Simulation summary

tetragonal GeO8Zr3 (I-42m), point defect Sc_Zr (4-fold site), 1 in 6 / DFT (PBEsol) / net spin moment of the cell: 0.952 μB / largest spin moment on one atom: 0.092 μB
Ge3N4 (P31c), C substituting for N (site 4 of 4), 1 in 16 / r²SCAN+rVV10 / net spin moment of the cell: 1 μB / largest spin moment on one atom: 0.423 μB
orthorhombic ordered W0.25Mo0.75S2 (Imm2), point defect Fe_Mo (site 1 of 2), 1 in 6 / r²SCAN+D3(BJ) / net spin moment of the cell: 2.001 μB / largest spin moment on one atom: 2.290 μB
rhombohedral C5Si4Ti (R3m), neutral point defect V_C (site 3 of 5), 40-atom cell / DFT (PBEsol) (remark: doubtful: the moment doesn't fit the electron count, so bands are partly filled on this k-mesh) / net spin moment of the cell: 0.626 μB / largest spin moment on one atom: 0.161 μB
orthorhombic ordered Ge0.5Sn0.5O2 (Cmmm), neutral point defect V_Ge, 24-atom cell / r2SCAN meta-GGA / net spin moment of the cell: 4 μB / largest spin moment on one atom: 0.517 μB
monoclinic CoCu2Ni (Cm), point defect Ir_Co (next to 2 Co, 5 Cu and 5 Ni), 1 in 6 / DFT-LDA (remark: doubtful) / net spin moment of the cell: 11.05 μB
tetragonal ZnCr2O4 (zinc chromite) (I41/amd), point defect F_O, 1 in 16 / r2SCAN meta-GGA / net spin moment of the cell: 0.977 μB / largest spin moment on one atom: 2.685 μB
Ga2Al2GeO8 (C2/m), neutral Ga vacancy, 26-atom cell / r2SCAN meta-GGA / net spin moment of the cell: 3 μB / largest spin moment on one atom: 0.716 μB
monoclinic AsGaIn2Sb2 (Pm), neutral point defect In_As (next to 2 Ga and 2 In), 24-atom cell / DFT (PBE) (remark: doubtful) / net spin moment of the cell: 0.217 μB / largest spin moment on one atom: 0.025 μB
BN (P-6m2), O substituting for N (site 1 of 2), 1 in 18 / vdW-DF / net spin moment of the cell: 1 μB / largest spin moment on one atom: 0.134 μB
CdZn4S4Te (Cm), Al substituting for Zn (site 2 of 4), 1 in 12 / PW91 (remark: doubtful) / net spin moment of the cell: 0.129 μB / largest spin moment on one atom: 0.011 μB
InS (indium(II) sulfide), point defect P_S in a sheet, 25% P / DFT (PBE) (remark: doubtful) / net spin moment of the cell: 0.410 μB / largest spin moment on one atom: 0.090 μB